| Crystal | Space group | System | Method | Remark | ⁹¹Zr dipolar hyperfine term T (A∥ = a_iso + 2T) [MHz] |
|---|---|---|---|---|---|
| baddeleyite (ZrO2) | - | defect pair of Zr-site Nb and a native O interstitial (Nb(Zr)–O(i)), charge 0, spin 1/2, about C1 symmetry, nucleus: Zr with 8 O at 2.07 to 2.36 Å, 2.12 Å from the atom with the most spin | PBEsol on HSE06 geometries | this charge is never the stable one; the isotropic part lacks core polarization | 0.32 |
| HfZrO4 | No. 7 | defect pair of O-site N and O-site N (NO–NO), polar orthorhombic phase, Hf and Zr in alternate (001) planes, charge +1, spin 1/2, on the O site with 1 Hf and 2 Zr at a mean 2.11 Å and the O site with 1 Hf and 2 Zr at a mean 2.11 Å, about C1 symmetry, nucleus: Zr with 5 O at 2.05 to 2.22 Å and 2 N at 2.06 to 2.20 Å, 2.06 Å from the atom with the most spin | PBEsol on HSE06 geometries | the isotropic part lacks core polarization | -2.12 |